- Mo2 Ta1 W5 in Pm, No. 6: rev-vdW-DF2 mean density of states in a window of roughly ±0.2 eV centred on E_F 0.449 states/eV per atom
- Nb1 S6 Sb1 Sr1 in P312, No. 149: PBEsol (remark: doubtful) mean density of states in a window of roughly ±0.2 eV centred on E_F 0.100 states/eV per atom
- N2 Ti1 W1 in P-6m2, No. 187: r²SCAN (remark: doubtful: the average over energy may be far from the value at the Fermi level itself, and can even change the other way) mean density of states in a window of roughly ±0.2 eV centred on E_F 0.417 states/eV per atom
- Ca1 Sn1 in Cmcm, No. 63, +2% uniaxial deformation along [001], cell otherwise fixed: WC mean density of states in a window of roughly ±0.2 eV centred on E_F 0.493 states/eV per atom, elastic strain energy 2.963 meV atom⁻¹, applied uniaxial stress (σ > 0 for tension) 1.483 GPa